HSEsol predicts that a (100)-oriented surface of orthorhombic CdMg2Se2Te (Cmc2_1) (d_slab = 19.6 Å) has a computed electronic band gap of 2.88 eV.
LDA predicts that Sc5CuSe8 (F-43m) has a computed electronic band gap of 0.92 eV.
HSE06 gives a (110)-oriented surface of orthorhombic Co7Rh3 (Amm2) (d_slab = 7.8 Å) a computed electronic band gap of 0.00 eV.
r2SCAN predicts that a 2D sheet of triclinic C3NH5Br (P-1) (1 layer thick) has a computed electronic band gap of 4.15 eV.